- Zn5SeTe4 [I-4]: PET-OMAD-S (machine-learned potential) frequency of the lowest Γ-point optical mode (negative values denote imaginary frequencies) 61.87 cm⁻¹, average lattice thermal conductivity at room temperature 11.25 W/m·K, phonon thermal conductivity κph in the plane normal to c at room temperature 11.44 W/m·K, lattice thermal conductivity κL along c at room temperature 10.86 W/m·K, κl,avg (300 K, no isotope scattering) 11.52 W/m·K
- Ag2CdGeSe2S2 [P1]: MACE-MPA-0 (machine-learned potential) frequency of the lowest Γ-point optical mode (negative values denote imaginary frequencies) 27.59 cm⁻¹